With DFT-PBEsol, we obtain for the lanthanum–vacancy complex (La_In–Vac_In) in bixbyite In2O3 (in the lowest form on its migration path) (remark: a rival form or path lies close; not checked against measurements) a lowest principal value of the elastic dipole (positive if it expands the crystal) (charge -3, Fermi level at the valence band top) of 13.3 eV, a middle principal value of the elastic dipole (positive if it expands the crystal) (charge -3, Fermi level at the valence band top) of 20.0 eV and a highest principal value of the elastic dipole (positive if it expands the crystal) (charge -3, Fermi level at the valence band top) of 21.9 eV.

With DFT-PBEsol, we obtain for interstitial H in wurtzite AlN (space group P63mc) (in the lowest form on its migration path) (remark: a rival form or path lies close; not checked against measurements) a lowest principal value of the elastic dipole (positive if it expands the crystal) (charge +1, Fermi level at the valence band top) of 3.4 eV, a middle principal value of the elastic dipole (positive if it expands the crystal) (charge +1, Fermi level at the valence band top) of 3.4 eV and a highest principal value of the elastic dipole (positive if it expands the crystal) (charge +1, Fermi level at the valence band top) of 13.0 eV.

With DFT-r2SCAN, we obtain for beryllium on the aluminum site in α-Al2O3 (in its lowest form at each charge) (remark: not checked against measurements) a lowest principal value of the elastic dipole (positive if it expands the crystal) (charge -1, Fermi level at the valence band top) of -2.2 eV, a middle principal value of the elastic dipole (positive if it expands the crystal) (charge -1, Fermi level at the valence band top) of 0.3 eV and a highest principal value of the elastic dipole (positive if it expands the crystal) (charge -1, Fermi level at the valence band top) of 0.3 eV.

Calculations on P on In's site next to a vacancy of In in zinc-blende InP (space group F-43m) (in its lowest form at each charge) with DFT-r2SCAN yield a lowest principal value of the elastic dipole (positive if it expands the crystal) (charge -1, Fermi level at the valence band top) of -18.0 eV, a middle principal value of the elastic dipole (positive if it expands the crystal) (charge -1, Fermi level at the valence band top) of -17.1 eV and a highest principal value of the elastic dipole (positive if it expands the crystal) (charge -1, Fermi level at the valence band top) of -13.5 eV.

With DD-r2SCAN, we obtain for Si on Hf's site next to Si on Hf's site in HfO2 (space group Pca21) (in its lowest form at each charge) (remark: not checked against measurements) a lowest principal value of the elastic dipole (positive if it expands the crystal) (charge -2, Fermi level at the valence band top) of 11.5 eV, a middle principal value of the elastic dipole (positive if it expands the crystal) (charge -2, Fermi level at the valence band top) of 15.6 eV and a highest principal value of the elastic dipole (positive if it expands the crystal) (charge -2, Fermi level at the valence band top) of 16.9 eV.

Calculations on the arsenic–boron complex (As_Si–B_Si) in diamond cubic Si (space group Fd-3m) (in its lowest form at each charge) with DFT-HSE06 yield a lowest principal value of the elastic dipole (positive if it expands the crystal) (charge 0) of -9.7 eV, a middle principal value of the elastic dipole (positive if it expands the crystal) (charge 0) of -9.7 eV and a highest principal value of the elastic dipole (positive if it expands the crystal) (charge 0) of -9.1 eV.

With RPBE, we obtain for interstitial boron in body-centered cubic Mo (in the lowest form on its migration path) (remark: the same calculation in PBEsol missed its lab check) a lowest principal value of the elastic dipole (positive if it expands the crystal) of 10.5 eV, a middle principal value of the elastic dipole (positive if it expands the crystal) of 10.5 eV and a highest principal value of the elastic dipole (positive if it expands the crystal) of 26.0 eV.

Calculations on Ge on Hf's site in HfSiO4 (space group I41/amd) (in its lowest form at each charge) with DFT-r2SCAN (remark: not checked against measurements) yield a lowest principal value of the elastic dipole (positive if it expands the crystal) (charge 0) of -17.0 eV, a middle principal value of the elastic dipole (positive if it expands the crystal) (charge 0) of -13.7 eV and a highest principal value of the elastic dipole (positive if it expands the crystal) (charge 0) of -0.6 eV.

With DD-r2SCAN, we obtain for the tungsten–zinc complex (W_In–Zn_Ga) in InGaZnO4 (space group P2/m) (with its cations ordered, in its lowest form at each charge) (remark: the supercell may bias an open shell's anisotropy; not checked against measurements) a lowest principal value of the elastic dipole (positive if it expands the crystal) (charge 0) of -0.5 eV, a middle principal value of the elastic dipole (positive if it expands the crystal) (charge 0) of 0.7 eV and a highest principal value of the elastic dipole (positive if it expands the crystal) (charge 0) of 1.5 eV.

With DFT-HSE06, we obtain for the carbon–vacancy complex (C_O–Vac_O) in ordered Hf0.5Zr0.5O2 (space group Pc) (an ordered alloy, in its lowest form at each charge) (remark: not checked against measurements) a lowest principal value of the elastic dipole (positive if it expands the crystal) (charge +2, Fermi level at the valence band top) of 0.8 eV, a middle principal value of the elastic dipole (positive if it expands the crystal) (charge +2, Fermi level at the valence band top) of 5.6 eV and a highest principal value of the elastic dipole (positive if it expands the crystal) (charge +2, Fermi level at the valence band top) of 7.3 eV.

With DFT-r2SCAN, we obtain for interstitial F in 4H-SiC (space group P63mc) (in the lowest form on its migration path) (remark: a rival form or path lies close; not checked against measurements) a lowest principal value of the elastic dipole (positive if it expands the crystal) (charge -1, Fermi level at the valence band top) of 11.2 eV, a middle principal value of the elastic dipole (positive if it expands the crystal) (charge -1, Fermi level at the valence band top) of 11.2 eV and a highest principal value of the elastic dipole (positive if it expands the crystal) (charge -1, Fermi level at the valence band top) of 16.0 eV.

With DD-r2SCAN, we obtain for Ga on Si's site in β-Si3N4 (space group P63/m) (in its lowest form at each charge) (remark: the supercell may bias an open shell's anisotropy; not checked against measurements) a lowest principal value of the elastic dipole (positive if it expands the crystal) (charge 0) of 8.3 eV, a middle principal value of the elastic dipole (positive if it expands the crystal) (charge 0) of 10.6 eV and a highest principal value of the elastic dipole (positive if it expands the crystal) (charge 0) of 14.9 eV.

Calculations on interstitial iron in α-quartz SiO2 (in the lowest form on its migration path) with DFT-PBEsol (remark: the supercell may bias an open shell's anisotropy; not checked against measurements) yield a lowest principal value of the elastic dipole (positive if it expands the crystal) (charge +2, Fermi level at the valence band top) of -1.9 eV, a middle principal value of the elastic dipole (positive if it expands the crystal) (charge +2, Fermi level at the valence band top) of -0.7 eV and a highest principal value of the elastic dipole (positive if it expands the crystal) (charge +2, Fermi level at the valence band top) of 3.4 eV.

With DD-r2SCAN, we obtain for Mg on Ti's site next to N on O's site in anatase TiO2 (space group I41/amd) (in its lowest form at each charge) (remark: the supercell may bias an open shell's anisotropy; not checked against measurements) a lowest principal value of the elastic dipole (positive if it expands the crystal) (charge 0) of 11.7 eV, a middle principal value of the elastic dipole (positive if it expands the crystal) (charge 0) of 13.7 eV and a highest principal value of the elastic dipole (positive if it expands the crystal) (charge 0) of 22.3 eV.

With DFT-HSE06, we obtain for interstitial nitrogen in rutile GeO2 (in the lowest form on its migration path) (remark: not checked against measurements) a lowest principal value of the elastic dipole (positive if it expands the crystal) (charge +1, Fermi level at the valence band top) of 2.9 eV, a middle principal value of the elastic dipole (positive if it expands the crystal) (charge +1, Fermi level at the valence band top) of 21.3 eV and a highest principal value of the elastic dipole (positive if it expands the crystal) (charge +1, Fermi level at the valence band top) of 35.3 eV.

With DFT-HSE06, we obtain for aluminum on the zinc site in zincite (ZnO) (in its lowest form at each charge) (remark: not checked against measurements) a lowest principal value of the elastic dipole (positive if it expands the crystal) (charge +1, Fermi level at the valence band top) of -2.7 eV, a middle principal value of the elastic dipole (positive if it expands the crystal) (charge +1, Fermi level at the valence band top) of -1.7 eV and a highest principal value of the elastic dipole (positive if it expands the crystal) (charge +1, Fermi level at the valence band top) of -1.7 eV.

Calculations on interstitial carbon in β-Ga2O3 (in its lowest form at each charge) with DD-r2SCAN (remark: not checked against measurements) yield a lowest principal value of the elastic dipole (positive if it expands the crystal) (charge +2, Fermi level at the valence band top) of 3.6 eV, a middle principal value of the elastic dipole (positive if it expands the crystal) (charge +2, Fermi level at the valence band top) of 12.5 eV and a highest principal value of the elastic dipole (positive if it expands the crystal) (charge +2, Fermi level at the valence band top) of 30.3 eV.

With DFT-HSE06, we obtain for interstitial K in C (space group Fd-3m) (in the lowest form on its migration path) (remark: a doubtful electronic state; the same calculation in r2SCAN missed its lab check) a lowest principal value of the elastic dipole (positive if it expands the crystal) (charge +1, Fermi level at the valence band top) of 18.2 eV, a middle principal value of the elastic dipole (positive if it expands the crystal) (charge +1, Fermi level at the valence band top) of 18.2 eV and a highest principal value of the elastic dipole (positive if it expands the crystal) (charge +1, Fermi level at the valence band top) of 119.6 eV.

With RPBE, we obtain for interstitial N in C54 TiSi2 (space group Fddd) (in the lowest form on its migration path) (remark: a rival form or path lies close; not checked against measurements) a lowest principal value of the elastic dipole (positive if it expands the crystal) of 0.9 eV, a middle principal value of the elastic dipole (positive if it expands the crystal) of 7.4 eV and a highest principal value of the elastic dipole (positive if it expands the crystal) of 17.3 eV.

With DD-r2SCAN, we obtain for the hydrogen–oxygen complex (H_i–O_i) in monoclinic ZrO2 (space group P21/c) (in its lowest form at each charge) (remark: not checked against measurements) a lowest principal value of the elastic dipole (positive if it expands the crystal) (charge -1, Fermi level at the valence band top) of 3.2 eV, a middle principal value of the elastic dipole (positive if it expands the crystal) (charge -1, Fermi level at the valence band top) of 5.4 eV and a highest principal value of the elastic dipole (positive if it expands the crystal) (charge -1, Fermi level at the valence band top) of 10.3 eV.

Calculations on copper on the silicon site in zinc-blende Si0.5Ge0.5 (an ordered alloy, in its lowest form at each charge) with DFT-r2SCAN (remark: the spin is unsure; not checked against measurements) yield a lowest principal value of the elastic dipole (positive if it expands the crystal) (charge -1, Fermi level at the valence band top) of -9.1 eV, a middle principal value of the elastic dipole (positive if it expands the crystal) (charge -1, Fermi level at the valence band top) of 2.6 eV and a highest principal value of the elastic dipole (positive if it expands the crystal) (charge -1, Fermi level at the valence band top) of 2.6 eV.

With DFT-r2SCAN, we obtain for the carbon–vacancy complex (C_As–Vac_As) in zinc-blende AlAs (in its lowest form at each charge) (remark: not checked against measurements) a lowest principal value of the elastic dipole (positive if it expands the crystal) (charge +2, Fermi level at the valence band top) of -7.8 eV, a middle principal value of the elastic dipole (positive if it expands the crystal) (charge +2, Fermi level at the valence band top) of -7.0 eV and a highest principal value of the elastic dipole (positive if it expands the crystal) (charge +2, Fermi level at the valence band top) of -2.6 eV.

Calculations on the vacancy–vacancy complex (Vac_Ga–Vac_P) in zinc-blende GaP (in its lowest form at each charge) with DFT-r2SCAN (remark: not checked against measurements) yield a lowest principal value of the elastic dipole (positive if it expands the crystal) (charge 0) of -3.0 eV, a middle principal value of the elastic dipole (positive if it expands the crystal) (charge 0) of 2.1 eV and a highest principal value of the elastic dipole (positive if it expands the crystal) (charge 0) of 2.1 eV.

Calculations on F on O's site next to Na on Mg's site in MgO (space group Fm-3m) (in its lowest form at each charge) with DFT-r2SCAN (remark: not checked against measurements) yield a lowest principal value of the elastic dipole (positive if it expands the crystal) (charge 0) of 4.0 eV, a middle principal value of the elastic dipole (positive if it expands the crystal) (charge 0) of 6.4 eV and a highest principal value of the elastic dipole (positive if it expands the crystal) (charge 0) of 6.4 eV.